Simulation summary

When a surface Cu atom (bonded to H and 9 Cu; level with the adsorbate-free surface's top heavy atom; one of 2 alike) beside reacted H2 (split into 2 × H (on Cu)) on bare Cu(111) (coverage 1.14 per nm²) is calculated with RPBE ΔSCF on r2SCAN+rVV10 geometries (remark: other products may be lower), the binding energy E_b of the copper 2p3/2 level with respect to the Fermi energy after calibration to one experimental line is 932.88 eV and the Cu 2p3/2 chemical shift referenced to the substrate's own Cu 2p3/2 line is 0.07 eV.